{"compound": "ordered W0.5Mo0.5BiI", "space_group": "P-6m2", "method": "DFT-LDA", "volume per atom [Å³ per atom]": 24.5}
{"compound": "Pb2CuZr", "space_group": "P4/nmm", "system": "+1.2% isotropic strain within the (001) plane", "method": "MACE-MPA-0 (machine-learned potential)", "volume per atom [Å³ per atom]": 22.1}
{"compound": "Ti2Ru4IrAl3", "space_group": "P4mm", "method": "GGA-PBEsol", "volume per atom [Å³ per atom]": 13.7}
{"compound": "ReVS3Te", "space_group": "P3m1", "method": "PBE+D3(BJ)", "volume per atom [Å³ per atom]": 18.8}
{"compound": "HfSc2SrO6", "space_group": "R32", "method": "SevenNet-0 (machine-learned potential)", "volume per atom [Å³ per atom]": 12.9}
{"compound": "ordered CdSe0.75Te0.25", "space_group": "P3m1", "system": "-1.2% isotropic strain within the (0001) plane", "method": "bond-order (force field)", "volume per atom [Å³ per atom]": 28.6}
{"compound": "AlGa3In2N6", "space_group": "P3m1", "method": "PET-MAD-S 1.6 (machine-learned potential)", "volume per atom [Å³ per atom]": 12.6}
{"compound": "AlCu2Ag", "space_group": "R3m", "method": "optB88-vdW", "volume per atom [Å³ per atom]": 14.3}